{"formula": "amorphous InGaZnO4 (cooled at 270 K/ps)", "case": "O atom (bonded to 2 In and 2 Zn at 1.95 to 2.50 Å), defect-free, quenched sample 8", "xc": "r2SCAN with semicore states", "remark": "such values missed their lab check; a learned potential made the glass", "electric quadrupole coupling constant C_Q of the O-17 nucleus [MHz]": 2.15}